LDA run on β-Mn-type Mo3Al2C, Zr incorporated on the Mo sublattice, substitution level 1/12 finished: electronic density of states near the Fermi level (within about 0.4 eV) = 0.598 states/eV per atom
rVV10 run on ScGe2BiSe5 (P3m1, No. 156), Li incorporated on the Ge sublattice (site 2 of 2), substitution level 1/8 finished: electronic density of states near the Fermi level (within about 0.4 eV) = 0.196 states/eV per atom
HSE06 run on Hg2Mg2S3Te (P4mm, No. 99) finished: electronic density of states near the Fermi level (within about 0.4 eV) = 0.109 states/eV per atom
r2SCAN+D3(BJ)-ATM run on Nb13Rh3 (Amm2, No. 38), neutral Nb vacancy (site 7 of 7), 32-atom simulation cell finished: electronic density of states near the Fermi level (within about 0.4 eV) = 0.860 states/eV per atom
r2SCAN-L run on NiV2S4 (P-1, No. 2) finished: electronic density of states near the Fermi level (within about 0.4 eV) = 0.721 states/eV per atom
PBEsol run on Y3AuAl3Si2 (P31m, No. 157), neutral Si self-interstitial, 27-atom simulation cell finished: electronic density of states near the Fermi level (within about 0.4 eV) = 0.424 states/eV per atom
r2SCAN run on Y3Te2S2 (P-1, No. 2) finished: electronic density of states near the Fermi level (within about 0.4 eV) = 0.258 states/eV per atom
v2-sregTM run on NbPt12Al3 (P4/mmm, No. 123) finished: electronic density of states near the Fermi level (within about 0.4 eV) = 0.459 states/eV per atom
PBEsol run on VFeIrRh (I-4m2, No. 119), Mo incorporated on the Fe sublattice, substitution level 1/8 (remark: doubtful) finished: electronic density of states near the Fermi level (within about 0.4 eV) = 0.916 states/eV per atom, spin polarization near the Fermi level = -2.87 %, total spin magnetic moment of the cell = 1.547 Bohr magnetons, maximum local spin moment = 2.375 Bohr magnetons
r2SCAN+rVV10 run on Y2ScNiZn2 (P2/m) finished: electronic density of states near the Fermi level (within about 0.4 eV) = 0.660 states/eV per atom, formation energy referenced to the Cmmm phases of Sc3NiZn2 and Y3NiZn2 = 30.20 meV per atom
r2SCAN-L run on ZrTaV4 (F-43m, No. 216), neutral vanadium-on-Ta antisite, 24-atom simulation cell finished: electronic density of states near the Fermi level (within about 0.4 eV) = 1.772 states/eV per atom
PBEsol run on T′-phase La2CuO4, Se incorporated on the Cu sublattice, substitution level 1/5 finished: electronic density of states near the Fermi level (within about 0.4 eV) = 0.197 states/eV per atom
HISS run on Ca4Ga2N (I41/amd, No. 141) finished: electronic density of states near the Fermi level (within about 0.4 eV) = 0.262 states/eV per atom
HSE12 run on PtZn7 (Fm-3m), Ga substituting for Pt, 1 in 4 finished: electronic density of states near the Fermi level (within about 0.4 eV) = 0.254 states/eV per atom
PBEsol run on CuAgIn12Bi2 (I4/mmm, No. 139) finished: electronic density of states near the Fermi level (within about 0.4 eV) = 0.419 states/eV per atom, maximum phonon frequency at Γ (simulation cell) = 136.1 cm⁻¹
r2SCAN+SOC run on V4InAlC2 (P-6m2, No. 187), neutral In-on-Al antisite, 32-atom simulation cell finished: electronic density of states near the Fermi level (within about 0.4 eV) = 0.601 states/eV per atom
mBEEF run on TiRuNiAl (F-43m, No. 216), Mn incorporated on the Ni sublattice, substitution level 1/8 finished: electronic density of states near the Fermi level (within about 0.4 eV) = 0.537 states/eV per atom
optB88-vdW run on Ba2Pt8As (Cm, No. 8), neutral Pt vacancy (next to 1 As and 7 Pt), 33-atom simulation cell finished: electronic density of states near the Fermi level (within about 0.4 eV) = 0.570 states/eV per atom
r2SCAN run on VCr2Mn3 (P4/mmm, No. 123) (remark: doubtful: the cells may be in different spin or electronic states, so their differences needn't come from the stated change) finished: electronic density of states near the Fermi level (within about 0.4 eV) = 1.188 states/eV per atom
r2SCAN+SOC run on Ra2CuPoO6 (Fm-3m, No. 225) finished: electronic density of states near the Fermi level (within about 0.4 eV) = 0.290 states/eV per atom
r2SCAN run on Ca5Y3S8 (R-3m, No. 166), Hf incorporated on the Ca sublattice (site 1 of 3), substitution level 1/10 finished: electronic density of states near the Fermi level (within about 0.4 eV) = 0.338 states/eV per atom
PBEsol run on Nb5V3C3N5 (P3m1, No. 156), O incorporated on the N sublattice (site 3 of 5), 5% O substitution finished: electronic density of states near the Fermi level (within about 0.4 eV) = 0.486 states/eV per atom
PBEsol run on nine-layer rhombohedral BaRuO3, Rb incorporated on the Ba sublattice (site 1 of 2), 11.1% Rb substitution finished: electronic density of states near the Fermi level (within about 0.4 eV) = 0.587 states/eV per atom
HSE06 run on Ba2Pd6AuB (R-3m, No. 166) finished: electronic density of states near the Fermi level (within about 0.4 eV) = 0.196 states/eV per atom
r2SCAN+SOC run on ZrTi3Pd12 (P-3m1) finished: electronic density of states near the Fermi level (within about 0.4 eV) = 0.443 states/eV per atom, formation energy referenced to the P63/mmc phases of TiPd3 and ZrPd3 = 7.780 meV per atom
HSE12s run on Hf2Zr2NbN5 (I4mm, No. 107), P incorporated on the N sublattice (next to 4 Hf and 2 Zr), substitution level 1/25 finished: electronic density of states near the Fermi level (within about 0.4 eV) = 0.257 states/eV per atom
r2SCAN run on LaCu4P3 (P4/mmm, No. 123) finished: electronic density of states near the Fermi level (within about 0.4 eV) = 0.348 states/eV per atom
PBEsol run on Pd2MnTe4 (I41/amd, No. 141) finished: electronic density of states near the Fermi level (within about 0.4 eV) = 0.658 states/eV per atom, spin polarization near the Fermi level = -11.80 %, maximum local spin moment = 3.023 Bohr magnetons
r2SCAN run on NpIr2Si2 (Cmme, No. 67), neutral Ir vacancy (5-fold site), 30-atom simulation cell (remark: not the ground state) finished: electronic density of states near the Fermi level (within about 0.4 eV) = 0.700 states/eV per atom, spin polarization near the Fermi level = 41.75 %, total spin magnetic moment of the cell = 21.81 Bohr magnetons, maximum local spin moment = 3.657 Bohr magnetons
PBEsol run on ZrRhSn (P-62c, No. 190), Pb incorporated on the Sn sublattice, substitution level 1/12 finished: electronic density of states near the Fermi level (within about 0.4 eV) = 0.416 states/eV per atom
optB88-vdW run on BaCu6As2 (P4/mmm, No. 123) finished: electronic density of states near the Fermi level (within about 0.4 eV) = 0.294 states/eV per atom
HSE12s run on B20 PtAl, Cr incorporated on the Al sublattice, substitution level 1/16 finished: electronic density of states near the Fermi level (within about 0.4 eV) = 0.222 states/eV per atom, spin polarization near the Fermi level = 14.86 %, total spin magnetic moment of the cell = 3.075 Bohr magnetons, maximum local spin moment = 3.636 Bohr magnetons